1. 3C-SiC [F-43m], Ca on Si's site: DFT-r2SCAN distance from the Ca atom to its nearest neighbour, C (charge -2) 2.23 Å, displacement of the Ca atom from the lattice site (charge -2) 0.02 Å